Simulation summary

* Cs4Li2Cu5AlF24 (P2/m): r2SCAN+U E_f -2.42 eV/atom
* Fe1 Ni2 O6 Os1 (R3, no. 146): r2SCAN+U E_f -1.34 eV/atom
* C1 Ta1 (P6_3/mmc, no. 194), NM calculation: DFT (r2SCAN) E_f -0.64 eV/atom; vs expt.: C1 Ta1 (Fm-3m): formation enthalpy -143.6 kJ/mol (298 K)
* Bi8 Na17 Nd11 O36 (Cm, no. 8): r2SCAN+rVV10 E_f -2.32 eV/atom
* CrRh3O6 (R3): hybrid DFT (HSE06) E_f -1.24 eV/atom
* In2 N1 (P3m1, no. 156): DFT (r2SCAN) E_f -0.06 eV/atom
* S5 V2 Zr1 (C2/m, no. 12): r2SCAN+rVV10 E_f -1.41 eV/atom
* Ga3 Ir4 Mn1 (R-3m, no. 166): DFT (r2SCAN) E_f -0.50 eV/atom
* CsK2Sb (Fm-3m): DFT (r2SCAN) E_f -0.57 eV/atom
* Li7Nb12O24 (P-1): DFT (r2SCAN) E_f -2.60 eV/atom
* CsFePO5 (P-1): r2SCAN+U E_f -2.09 eV/atom
* Ca1 F2 O1 Pt1 (Pmmm, no. 47): DFT (r2SCAN) E_f -2.65 eV/atom
* B1 Bi1 Cr1 P1 Te6 (P2_1, no. 4): r2SCAN+rVV10 E_f -0.14 eV/atom
* Ge1 In2 Ni1 O6 (C222_1, no. 20): r2SCAN+U E_f -1.78 eV/atom
* Ga2 Ge1 N4 Sr1 (Cc, no. 9): DFT (r2SCAN) E_f -0.64 eV/atom
* BiCu4O3 (P-1): r2SCAN+rVV10 E_f -0.52 eV/atom